DFT results

orthorhombic Bi2CaMgSr in Cmc2_1 was studied in r²SCAN and r²SCAN+rVV10, where its highest polar LO phonon frequency equals 256 1/cm.
Within r²SCAN, triclinic MgO3Ti in P-1 (evaluated at temperature T = 600 K) is found to have a grain-interior phonon thermal conductivity parallel to a at 100 nm grain size of 6.2 W m⁻¹ K⁻¹, a b-axis κ_ph within one 100 nm crystallite of 5.3 W m⁻¹ K⁻¹ and an intragrain lattice thermal conductivity along c for a grain size of 100 nm of 3.3 W m⁻¹ K⁻¹.
Within r²SCAN+U, triclinic MgMn2O8P2 in P-1 (evaluated at temperature T = 600 K) is found to have a grain-interior phonon thermal conductivity parallel to a at 100 nm grain size of 2.1 W m⁻¹ K⁻¹, a b-axis κ_ph within one 100 nm crystallite of 2.1 W m⁻¹ K⁻¹ and an intragrain lattice thermal conductivity along c for a grain size of 100 nm of 1.9 W m⁻¹ K⁻¹.
Bi2TeS5 in Cmcm was studied in HSE06+SOC, where its σ/τ at zero doping and T = 300 K equals 8.6e-05 ×10¹⁸ per Ω m s, its σ/τ at zero doping and T = 600 K equals 0.070 ×10¹⁸ per Ω m s and its σ/τ at zero doping and T = 900 K equals 0.79 ×10¹⁸ per Ω m s.
Within HSE06+SOC, cubic ordered Mg0.75Hg0.25Te in P-43m is found to have a σ/τ at zero doping and T = 900 K of 0.00015 ×10¹⁸ per Ω m s.
Within HSE06+SOC, BiInTe3 in P21/m is found to have an intrinsic carrier density at 300 K of 1.5e+17 cm^-3, an intrinsic carrier density at 600 K of 5.2e+18 cm^-3 and an intrinsic carrier density at 900 K of 2.1e+19 cm^-3.
monoclinic Al2GeO7Sr2 in P2_1 was studied in r²SCAN, where its powder SHG coefficient equals 0.29 pm/V, its maximum second-order NLO coefficient d for co-polarized fundamental and SH waves equals 0.39 pm/V and its Miller δ equals 0.042 pm/V.
monoclinic N2NbO2Ta in C2/m (evaluated at temperature T = 600 K) was studied in r²SCAN, where its a-axis lattice thermal conductivity equals 3.4 W m⁻¹ K⁻¹, its lattice thermal conductivity along the b axis equals 5.9 W m⁻¹ K⁻¹ and its κ_L along c equals 3.2 W m⁻¹ K⁻¹.
Conduction electrons in takedaite (B2Ca3O6) was studied in r²SCAN+SOC, where its highest power factor normalised by the relaxation time at 300 K equals 3.2 ×10¹⁰ W/(m K² s), its highest power factor normalised by the relaxation time at 600 K equals 8.6 ×10¹⁰ W/(m K² s) and its highest power factor normalised by the relaxation time at 900 K equals 16 ×10¹⁰ W/(m K² s).
triclinic Co3La4NiO12 in P-1 (evaluated at temperature T = 600 K) was studied in r²SCAN+U, where its grain-interior phonon thermal conductivity parallel to a at 100 nm grain size equals 2.1 W m⁻¹ K⁻¹, its b-axis κ_ph within one 100 nm crystallite equals 2.0 W m⁻¹ K⁻¹ and its intragrain lattice thermal conductivity along c for a grain size of 100 nm equals 1.6 W m⁻¹ K⁻¹.
monoclinic Ba2FNbO9P2 in P2_1 was studied in r²SCAN, where its highest linear electro-optical (Pockels) coefficient equals 1.51 pm/V, its max. electro-optic FOM (n³r) equals 7.67 pm/V and its largest electro-optic n³r normalised to the permittivity along the field equals 0.75 pm/V.
trigonal F6K2Re in P-3m1 was studied in HSE, where its high-frequency dielectric constant ε_∞ equals 2.18, its refraction index equals 1.48, its birefringence Δn equals 0.022, its R (below E_g) equals 0.037 and its electronic polarisability equals 9.04 Å³ per formula unit.